First-principles data

At the r2SCAN+SOC level, Cu2Pt9Ta (space group P4/mmm, #123) shows a density of states within about 0.4 eV of the Fermi level of 0.820 states/eV per atom. At the GGA-PBEsol level, a zinc-on-nickel substitution in NiO (space group Fm-3m, #225) (1/16 substitution) (remark: not the ground state; doubtful: two programs disagree under PBEsol) shows a density of states within about 0.4 eV of the Fermi level of 0.813 states/eV per atom, a net spin moment of the cell of 16.19 μB and a largest spin moment on one atom of 1.325 μB. According to HSE, a carbon-on-oxygen substitution (site 3 of 4) in Nb7BaO9 (space group P4/mmm, #123) (11.1% C-doped) has a density of states within about 0.4 eV of the Fermi level of 0.213 states/eV per atom. At the HSE12s level, a lanthanum-on-strontium substitution in Al6Au3Sr2 (space group P31m, #157) (1/6 substitution) shows a density of states within about 0.4 eV of the Fermi level of 0.353 states/eV per atom. According to rVV10+SOC, PuBr3 (space group Cmcm) (remark: doubtful) has a density of states within about 0.4 eV of the Fermi level of 1.292 states/eV per atom. At the GFN1-xTB (tight binding) level, a molybdenum-on-tungsten substitution (site 1 of 3) in W3TaS5Se3 (space group P3m1, #156) (1/9 substitution) shows a density of states within about 0.4 eV of the Fermi level of 0.297 states/eV per atom. At the DFT-LDA level, Al substituting for Ga in Ca4GaP (space group P4/mmm) (12.5% Al) shows a density of states within about 0.4 eV of the Fermi level of 0.515 states/eV per atom. At the BEEF-vdW level, Cu8Pt2Rh (space group C2/m, #12) shows a density of states within about 0.4 eV of the Fermi level of 0.521 states/eV per atom. At the HSEsol level, a nitrogen-on-oxygen substitution (next to 1 Ru and 2 W) in WRuO5 (space group Amm2, #38) (with 20% nitrogen and -0.75% equibiaxial strain parallel to (100) in the ordered crystal's frame) shows a density of states within about 0.4 eV of the Fermi level of 0.144 states/eV per atom. At the HSE level, MoTa5Hf2C6 (space group P1, #1) shows a density of states within about 0.4 eV of the Fermi level of 0.197 states/eV per atom. At the HSE12 level, Mg8Rh2Au (space group P-1) shows a density of states within about 0.4 eV of the Fermi level of 0.271 states/eV per atom. At the GGA-PBEsol level, triclinic Bi2Rh shows a density of states within about 0.4 eV of the Fermi level of 0.347 states/eV per atom. According to r2SCAN+SOC, neutral interstitial copper in AgFrF5 (space group C2/m, #12) (periodic cell with 28 atoms) has a density of states within about 0.4 eV of the Fermi level of 0.248 states/eV per atom. According to DFT-LDA, AgAuZr2 (space group I4/mmm, #139) has a density of states within about 0.4 eV of the Fermi level of 0.963 states/eV per atom. At the TM level, Sn6AgBa (space group P4/mmm, #123) shows a density of states within about 0.4 eV of the Fermi level of 0.435 states/eV per atom. According to GGA-PBEsol, a neutral missing cobalt atom (next to 8 Co, 2 Nb, 1 Ta and 1 W) in ordered Ta0.5Nb0.5WCo6 (space group P3m1, #156) (periodic cell with 48 atoms) has a density of states within about 0.4 eV of the Fermi level of 0.945 states/eV per atom, a spin polarisation near the Fermi level of -1.29 %, a net spin moment of the cell of 1.099 μB and a largest spin moment on one atom of 0.101 μB. At the r²SCAN level, a scandium-on-plutonium substitution in PuH3 (space group P-3m1, #164) (1/12 substitution) shows a density of states within about 0.4 eV of the Fermi level of 0.254 states/eV per atom, a spin polarisation near the Fermi level of 9.07 %, a net spin moment of the cell of 4.996 μB and a largest spin moment on one atom of 4.905 μB. At the GGA-PBEsol level, a chromium-on-germanium substitution in Ni2Ge (space group P63/mmc, #194) (8.33% Cr-doped) shows a density of states within about 0.4 eV of the Fermi level of 0.656 states/eV per atom, a spin polarisation near the Fermi level of 12.16 %, a net spin moment of the cell of 2.779 μB and a largest spin moment on one atom of 2.299 μB. At the GGA-PBEsol level, an antimony-on-germanium substitution (14-fold site) in Ru4MnGe3 (space group I4/mmm, #139) (1/12 substitution) shows a density of states within about 0.4 eV of the Fermi level of 0.475 states/eV per atom, a net spin moment of the cell of 0.053 μB and a largest spin moment on one atom of 3.188 μB. According to HSE, a neutral silver-on-scandium antisite defect (next to 6 Ag, 4 Mg and 4 Sc) in Ag3Sc3Mg2 (space group P-1, #2) (periodic cell with 32 atoms) has a density of states within about 0.4 eV of the Fermi level of 0.515 states/eV per atom. According to GGA-PBEsol, ordered Mg2RuAl0.25In0.75 (space group Imm2, #44) has a density of states within about 0.4 eV of the Fermi level of 0.544 states/eV per atom and an energy of mixing from Mg2RuIn and Mg2RuAl in the P63/mmc structure of 5.876 meV/atom. At the HSEsol level, a neutral missing yttrium atom (13-fold site) in RuY8 (space group P-62m, #189) (periodic cell with 27 atoms) shows a density of states within about 0.4 eV of the Fermi level of 1.056 states/eV per atom. At the GGA-PBEsol level, Sn substituting for Ir (next to 3 Ir and 7 Si) in Ir4Si5 (space group P21/m) (1 in 16) shows a density of states within about 0.4 eV of the Fermi level of 0.195 states/eV per atom. At the r²SCAN level, Ag6Au2Mn (space group P-1, #2) shows a density of states within about 0.4 eV of the Fermi level of 0.291 states/eV per atom, a spin polarisation near the Fermi level of -12.42 % and a largest spin moment on one atom of 4.367 μB.